DFT results

Crystal; Space group; Theory; Computed least direct gap [eV]; Density [g/cm³]; Energy above competing phases [meV/atom]
Na(ClO4)He4; F-43m; PBE0; 9.29; 1.45; 81